Formula, System, Method, Remark, "E_seg (vs. film center, < 0 favorable) [eV per Zn]"
"freestanding (100)-oriented film of rocksalt MgO (Fm-3m, 7 cation layers thick)", "1 Zn_Mg in a bare 3×3 cell of 79 Å², dopants in the first subsurface cation layer", PBEsol on r2SCAN+rVV10 geometries, the same calculation in r2SCAN+rVV10 missed its lab check, -0.042